{"compound": "ScBa₅O₆", "space_group": "C2/m", "method": "r2SCAN", "net magnetic moment [μB per atom]": 0.00}
{"compound": "LaRhGe", "space_group": "P4/nmm", "system": "(001) surface", "method": "r2SCAN+rVV10", "surface energy [J/m²]": 0.59}
{"compound": "Bi₄GeTe₆S", "space_group": "P3̄m1", "method": "r2SCAN+rVV10", "bulk modulus [GPa]": 32}
{"compound": "Pd₁₈Si₉F", "space_group": "P3", "system": "treated as non-magnetic", "method": "r2SCAN", "density [g/cm³]": 9.19, "cohesive energy [eV/atom]": 4.87, "states at Fermi level [per eV per atom]": 0.289}
{"compound": "D023 MnPd3", "space_group": "I4/mmm", "method": "r2SCAN", "mean energy of a set of vacancies [eV]": 1.40}
{"compound": "Ni₅Na₄O₁₀(2 2̄ 1)", "space_group": "P1̄", "method": "r2SCAN+U+rVV10", "surface energy [J/m²]": 0.78}
{"compound": "Ru₆BaO₁₂", "space_group": "P4/n", "method": "r2SCAN", "volume [Å³ per atom]": 12.2}
{"compound": "Zr₈N₅(1 1 1)", "space_group": "C2/m", "method": "r2SCAN", "surface energy [J/m²]": 2.15}
{"compound": "InBiTe₃", "space_group": "P2₁/m", "method": "r2SCAN+rVV10", "density [g/cm³]": 6.01, "energy above competing phases [meV/atom]": 109, "cohesive energy [eV/atom]": 2.78}
{"compound": "GaTaO3", "space_group": "C2/m", "method": "r2SCAN", "mean electron effective mass [electron masses]": 1.18}
{"compound": "Ti3Sn", "space_group": "Cmcm", "system": "(110) surface", "method": "r2SCAN", "surface energy [J/m²]": 1.50}
{"compound": "Zn₃Rb₂F₈", "space_group": "R3̄m", "method": "r2SCAN+rVV10", "net magnetic moment [μB per atom]": 0.00}